| Formula | Space group | Case | Theory | Remark | Formation energy [eV] |
|---|---|---|---|---|---|
| NbB2 | P6/mmm | neutral B vacancy, removed B referred to the pure element | RPBE on rescaled r²SCAN geometries | not checked against measurements; the real crystal is probably full of vacancies, unlike this ideal one | 0.2 |